First-principles data

[r2SCAN meta-GGA] Sn for Ge in plane 5 (site 8, with 1 Ge and 3 Si as neighbours) at a contact of amorphous Ti0.50(Si,Ge)0.50 on Si0.5Ge0.5, wide sample 2: volume change on adding the dopant = 6.20 Å^3, residual energy (dopant removed) = 0.0015 eV, magnitude of the residual volume change ΔV_res after dopant removal = 0.085 Å^3
[r²SCAN (CP2K, on a learned potential's structure)] (10-15) GB in Ru (form II) with S_Ru (loose site) + S_Ru (tight site): grain boundary specific resistivity = 0.8218 fΩ m²